Simulation summary

Task: estimate the PBEsol ΔSCF on r2SCAN+rVV10 geometries result for a C atom (in C13H17HfO; bonded to 3 H and C; 3.0 Å above the adsorbate-free surface's top heavy atom) of reacted Hf(MeCp)2Me(OMe) (split into C13H17HfO (on Mo and O) and CH3 (on Mo)) on (110) surface of molybdenum with a 2×1 superstructure of oxygen in threefold hollows at half-monolayer coverage (coverage 0.55 per nm²) (remark: not checked against measurements; other products may be lower).
Answer: core-level C 1s binding-energy shift (relative to C bonded to 3 H and C in gaseous Hf(MeCp)2Me(OMe), after adding the adsorbate-free surface's work function) -0.30 eV

Q: What does ωB97M-V/SMD//B3LYP-D4 give for the first transition state in the aqueous cleavage of the Si-H bond of Si(OSiH3)2(SiH3)-H (a cluster model of silicon's native oxide) by water (helped by NH3) (3 further explicit waters, etchant at 1 mol/L, associative path; at this point: Si-O forms and H transfer)?
A: The Wiberg bond order (WBO) of the silicon–hydrogen bond to the leaving group is 0.85, the IAO net charge q(Si) of the central atom is 1.19 e, the IAO charge q(H) of the leaving atom is -0.21 e and the WBI of the forming Si–O bond is 0.43.

Q: What does RPBE//rev-vdW-DF2 give for Al(CH₂CHCH₂)Cl* dissociation to AlCl* + CH₂CHCH₂* on NiAl(100)-Al (remark: the saddle has no imaginary mode on a rigid slab; the barrier may be too low, as DFT didn't follow the whole path)?
A: The activation energy (E_a) relative to the adsorbed reactant state is 0.49 eV.

Q: What does BEEF-vdW on rev-vdW-DF2 geometries give for an ordered monolayer of the thiol C8H18S (R-SH → RS* + ½ H2, R = octyl) on Re(0001) (clean surface) (remark: not checked against measurements; a small difference, which magnifies errors)?
A: The energy change per molecule added on taking the packing density from 3.81 to 4.36 per nm² (negative if energy is released) is -1.2 eV and the energy change per molecule added on taking the packing density from 4.36 to 5.08 per nm² (negative if energy is released) is -1.7 eV.

Q: What does r2SCAN ΔSCF on r2SCAN+rVV10 geometries give for a Cl atom (bonded to Mo) of intact adsorbed MoO2Cl2 on bare Cu(100) (coverage 0.99 per nm²) (remark: its lab check passed, but had no case like this; at best metastable, as a reacted form is lower; a charge-transfer final state, so the main line may lie higher)?
A: The Cl 2p3/2 core-level binding energy (CLBE, Fermi-level reference, aligned to one measured peak) is 198.44 eV.

Q: What does DD-r2SCAN give for an O monovacancy (VO) in rutile GeO₂ (net spin 0 μB at charge +2 and 1 μB at charge +1) (remark: one charge is never the lowest (negative U); such barriers missed their lab check, and real ones can be far lower)?
A: The classical activation energy for hole capture at charge +1, from the CC diagram is 0.75 eV.

Task: estimate the r2SCAN on r2SCAN+rVV10 geometries result for intact adsorbed NF3 on adsorbate-free Co (0001) facet (coverage 1.19 per nm²) (remark: at best metastable, as a reacted form is lower).
Answer: WF after adsorption 4.82 eV

Task: estimate the HSE06 + one-dimensional multiphonon theory result for In on Zn's site next to a vacancy of Zn in wurtzite ZnO [P63mc] (net spin 2 μB at charge +1 and 1 μB at charge 0) (remark: the carrier changes its orbital on the way; such values missed their lab check badly, and real capture can be far faster).
Answer: σ_p(T = 300 K) for direct multiphonon capture of a hole at a defect of charge 0 1.1e-14 cm², σ_p(T = 150 K) for direct multiphonon capture of a hole at a defect of charge 0 1.5e-14 cm², σ_p(T = 450 K) for direct multiphonon capture of a hole at a defect of charge 0 8.5e-15 cm², C_p (300 K, direct multiphonon capture, defect charge q = 0 before capture) 9.4e-08 cm³/s and E_a of the hole-capture cross-section σ_p(T) around 300 K (initial charge state q = 0) -0.01 eV

Q: What does rev-vdW-DF2 give for CH₃/Si-terminated NbSi₂(10-12) with an Br precoverage of 6.5 nm⁻² (1.53 nm² cell) (remark: the surface itself rearranges)?
A: The total net Bader charge summed over the adsorbate atoms is -0.61 e, the adsorption-induced work function change is 0.07 eV and the highest adsorbate normal-mode frequency (harmonic approximation) is 3064 cm-1.

Task: estimate the HSE06 on r2SCAN geometries result for an O atom (bonded to 2 In and 1 Zn; 3.70 Å from the defect) at interstitial H (charge -1; as a hydroxyl; nearest metals Zn at 2.5 Å, In at 2.6 Å, In at 2.9 Å, In at 2.9 Å and In at 3.0 Å) in amorphous In-Zn oxide (In:Zn = 5:1) (remark: such values missed their lab check; a learned potential made the glass; it may ionize in a larger cell; metals trap two of the electrons, and in HSE06 such forms are almost never as stable as charge +1).
Answer: ¹⁷O quadrupole coupling constant (C_Q) -4.59 MHz

Q: What does r2SCAN+rVV10 give for wurtzite-structure GaN containing 16.7 at.% calcium and 16.7 at.% zirconium relative to total cations ((0001) film at 0% biaxial strain, one quasi-random Ga32Ca8Zr8N48 cell, uniform polarization reversal through the layered hexagonal structure)?
A: The mean anion shift relative to the cation sublattice is 1.198 Å and the effective anion charge averaged over the switching path is -3.04 e.

Q: What does ωB97M-V/SMD//B3LYP-D4 give for the aqueous cleavage of the Si-O bond of Si(OH)3-OAl(OH)3⁻ (a cluster model of a silicate of Al) by acid hydrolysis with H3O⁺ (3 further explicit waters, etchant at 1 mol/L, associative path) (remark: this method missed its lab check; includes the metal's uptake of water; the metal may hold too few waters; forms with a further bridge, which can be much lower, were left out)?
A: The ΔG_IM relative to the sum of the isolated reactants (adduct intermediate, T = 25 °C) is 45.7 kJ mol⁻¹, the ΔG_TS2 (Si-O breaking + 2 H transfers, T = 25 °C, relative to the free reactants) is 63.4 kJ mol⁻¹ and the ΔG(separated reactants → product complex) at 25 °C is 1.8 kJ mol⁻¹.

Q: What does HSE06-D3(BJ)//r2SCAN+rVV10 with a CCSD(T) cluster correction give for the etch step (*N)SiF3 + H2S(g) → *NH + SiF3(SH)(g) (H2S breaking the last Si-N back bond; once the site has reacted with 2 HF; the site also has a dative bond) on (0001) face of beta-Si₃N₄ carrying 6.0 NH₂ and 6.0 NH groups per square nanometer (1.50 nm² cell) (remark: not checked against measurements; the reference surface relaxed to a lower form)?
A: The ΔE_ads prior to reaction (< 0 when bound) is -0.35 eV.

Q: What does PBEsol ΔSCF on r2SCAN+rVV10 geometries give for a C atom (in C3H9Si; bonded to 3 H and Si; one of 3 alike) of reacted SiMe3(NMe2) (split into C3H9Si (on O) and C3H9N (with CH3 from the slab, with no bond to the surface)) on α-cristobalite SiO2(101) with 4.9 OCH3 per nm² (coverage 0.61 per nm²) (remark: its lab check passed, but had no case like this; other products may be lower)?
A: The C 1s core ionization energy (relative to the vacuum level of the surface with no adsorbate, calibrated using one experimental peak) is 288.71 eV.

Task: estimate the harmonic transition-state theory on optB88-vdW//rev-vdW-DF2 result for the elementary reaction TiF₄(ads) + SiH₃(ads) → TiF₃(ads) + SiH₃F(ads) on the Si/Ti-terminated (131) surface of C54-TiSi₂ in the a < b < c setting (remark: the same calculation in rev-vdW-DF2 missed its lab check on barriers).
Answer: log10(k_f/s⁻¹) at 200 °C, per site at unit coverages 1.7, log10(k_f/s⁻¹) at 300 °C, per site at unit coverages 3.7, log10(k_f/s⁻¹) at 400 °C, per site at unit coverages 5.2 and log10 of the backward rate constant in site⁻¹ s⁻¹ at 300 °C and unit coverages 5.3

Q: What does HSE06 on r2SCAN geometries give for an O atom (bonded to 1 In and 2 Ga; 1.75 Å from the defect) at an O vacancy (charge +2; the missing O was bonded to 3 Ga; nearest metals Ga at 1.6 Å, Ga at 2.4 Å, Ga at 3.1 Å, In at 3.3 Å and Ga at 3.6 Å) in amorphous InGaO_x (In/Ga = 1/5) (remark: such values missed their lab check; a learned potential made the glass; includes a lasting rearrangement of the glass)?
A: The ¹⁷O quadrupole coupling constant (C_Q) is 5.53 MHz.

Task: estimate the PBE0-D3(BJ)//ωB97X-D3(BJ) result for the gas-phase dissociative electron attachment e⁻ + NiF(iPr-amd) → NiF⁻ + iPr-amd (iPr-amd: N,N'-diisopropylacetamidinato) (remark: not checked against measurements; a ground state's spin is unsure).
Answer: thermodynamic threshold energy at 0 K 2.46 eV

Q: What does r2SCAN+rVV10 give for iron substituting for gallium at the 180-degree domain wall on (21-30) in wurtzite GaN (an IDB* with a kink every 2½ cells, whose step moves those kinks, charge 0, one defect per 87 Å² of wall) (remark: not checked against measurements)?
A: The defect–domain-wall binding energy (positive = attractive) is 0.082 eV and the absolute value of the defect energy difference between the two domains is 0.000 eV.

Q: What does PBEsol give for the band of the umbrella of CH3 bonded to N (mixed with the antisymmetric deformation of CH3 bonded to N; antisymmetric deformation of CH3 bonded to Si; 2 modes per cell) at the reacting site after the step SiMe3(NMe2) → SiMe3* + NMe2* on bare monoclinic ZrO2(-111) (1.3 nm² cell) (remark: not checked against measurements; the product may have lower forms)?
A: The surface-normal component of the infrared intensity per cell is 1.7 km/mol.

Task: estimate the PBEsol on HSE06 geometries result for a complex of a W substitutional on Hf and a Ca substitutional on Hf (WHf–CaHf) in monoclinic HfO₂ [P2₁/c] (charge -1, spin 1/2, about C1 symmetry).
Answer: summed spin population Σρ(Ca) 0.00 electrons, summed spin population Σρ(Hf) 0.06 electrons, summed spin population Σρ(O) 0.27 electrons and summed spin population Σρ(W) 0.67 electrons

Task: estimate the HSE06-D3(BJ) on r2SCAN+rVV10 geometries result for one C atom on free-standing monolayer 1H-WS₂ with two S vacancies, one in each face and as close as they can be (where it lands).
Answer: calculated Γ-point band gap (79-atom sheet supercell) 1.84 eV

Q: What does rev-vdW-DF2 give for a single Fe adatom on TiN(111), with a full layer of O in the places of the next N (remark: the same calculation in r2SCAN+rVV10 missed its lab check on barriers; an idealized termination)?
A: The activation energy for adatom hopping along the easiest direction is 0.699 eV.

Q: What does PBE0-D3(BJ)/SMD//B3LYP-D4 give for neutral aqueous hydrolysis of WO₂(OH)–OWO₂OH (a cluster mimicking WO₃) at the W–O bond (1 further explicit water, in pure water, hydrolysis) (remark: this method missed its lab check; the change with temperature is unreliable; the metal has fewer neighbors than in many solids, so may react far more easily than its film; the metal may hold too few waters; ωB97M-V's barriers on metals are below measured ones; forms with a further bridge, which can be much lower, were left out)?
A: The log10 of the per-bond transition state theory rate in s⁻¹ at 80 °C in pure H2O is 7.9 and the log10 of the per-bond transition state theory rate in s⁻¹ at 160 °C in pure H2O is 7.7.

Q: What does r2SCAN on HSE06 geometries give for In on Si's site next to Pt on Si's site in diamond cubic Si [Fd-3m] (charge 0, spin 1/2, about Cs symmetry, nucleus: Pt with 3 Si at 2.32 to 2.34 Å and 1 In at 2.63 Å, part of the defect, 2.34 Å from the atom with the most spin) (remark: transition-metal guests' couplings missed their lab check; much of the isotropic part may be the PAW potential's error; the orbital term is left out, and may be large; in a test radical the isotropic part was over 25% off the all-electron value)?
A: The isotropic hyperfine interaction a_iso with platinum-195 is -364 MHz.

Task: estimate the HSE06-D3(BJ)//r2SCAN+rVV10 result for the reaction H2 → H* + H* (dissociative adsorption) on monolayer MoS2, with one top S in 16 missing (1.40 nm² cell) (remark: its k-points omit Γ, so the gap may be too wide).
Answer: calculated pre-reaction bandgap of the thin slab with surface states included 1.68 eV, vacuum-referenced highest occupied level of the unreacted slab -6.28 eV and slab ε_LUMO referenced to the vacuum level (before reaction) -4.60 eV

Task: estimate the HSE06 on r2SCAN geometries result for an O atom (bonded to 2 In and 2 Ga; 3.36 Å from the defect) at an O vacancy (charge 0; the missing O was bonded to 1 In, 1 Ga and 2 Zn; nearest metals Ga at 1.3 Å, Zn at 1.8 Å, Zn at 1.9 Å, In at 2.4 Å and In at 3.3 Å) in amorphous InGaZnO_x (In/Ga/Zn molar ratio 2/3/1) (remark: such values missed their lab check; a learned potential made the glass; the sign means little, as η is near 1).
Answer: ¹⁷O quadrupole coupling constant (C_Q) 2.34 MHz

Task: estimate the r2SCAN on HSE06 geometries result for N on O's site next to N on O's site in bixbyite In2O3 [Ia-3] (charge +2, spin 1, about C2 symmetry, nucleus: In with 6 O at 2.12 to 2.23 Å, 4.83 Å from the atom with the most spin, mean of 2 alike).
Answer: spin density integrated over the atom's Voronoi cell 0.001 electrons

Task: estimate the harmonic transition-state theory on rev-vdW-DF2 result for the reaction H2* → 2 H* on Ru(10-15) precovered with 1.2 cymene per nm² (1.69 nm² cell, cymene: p-cymene) (remark: this method missed its lab check on clean surfaces' barriers; an adsorbed state may be short-lived; it may split as it lands).
Answer: log10 k_f(200 °C) in s⁻¹ 13.0, log10 k_f(300 °C) in s⁻¹ 13.1 and log10 k_f(400 °C) in s⁻¹ 13.1

Q: What does optB88-vdW on rev-vdW-DF2 geometries give for an ordered monolayer of the amine C18H39N (R-NH2 → RNH2*, R = octadecyl) on bare tetragonal SrTiO3(001), TiO2-ended (4.95 molecules per nm², 3 per cell) (remark: this kind of calculation missed its lab check; such changes were mostly too negative)?
A: The work function shift ΔΦ on coating (vacuum-level step, excluding band bending) is -2.68 eV.

Task: estimate the rev-vdW-DF2//r2SCAN+rVV10 result for the removal of one surface atom as GeCl4(g) on Si₀.₅Ge₀.₅(100) p(2×2) buckled-dimer surface with 9.8 Cl atoms nm⁻² adsorbed on the initially clean surface (1.23 nm² cell) (remark: not checked against measurements; a rebuilt layer, which a real surface needn't reach; an upper bound; one random arrangement of the alloy).
Answer: removal energy of the most easily removed site found, with surface species providing any ligands 2.95 eV

Q: What does HSE06 ΔSCF on r2SCAN+rVV10 geometries give for a C atom (in a molecule with no bond to the surface; bonded to 3 H and C) of intact adsorbed BuNH2 on hydroxylated α-Al2O3(0001), with 15.3 bridging OH per nm² (coverage 0.73 per nm²)?
A: The C 1s core ionization energy (relative to the vacuum level of the surface with no adsorbate, calibrated using one experimental peak) is 289.73 eV.

Q: What does PBEsol give for Ni at the Σ3 (112)[1-10] symmetric tilt grain boundary in fcc Rh (substituting for Rh, 1.41 solute atoms per nm²) (remark: the functionals differ on the solute's moment)?
A: The magnetic moment of the Ni solute is 0.00 μB.